free-standing (110) slab of cubic (Fm-3m) ZrO₂ with 12 cation layers, bare, held to its symmetry
functional: one-shot HSE06 on r2SCAN+rVV10 orbitals and geometries
remark: this method missed its lab check; keeps its phase only while its symmetry is held; the k-mesh can miss a band edge
ionisation energy (from the bulk band edge, mean of both faces): 6.31 eV

unsupported 8-cation-layer Hf₀.₅Zr₀.₅O₂ (011) slab cleaved from the monoclinic P21/c phase, Hf and Zr in alternate planes, bare
functional: one-shot HSE06 on r2SCAN+rVV10 orbitals and geometries
remark: not checked against measurements; the k-mesh can miss a band edge
ionisation energy (mean of both faces): 7.04 eV
electron affinity (mean of both faces): 1.65 eV
computed band gap (counting any surface states): 5.40 eV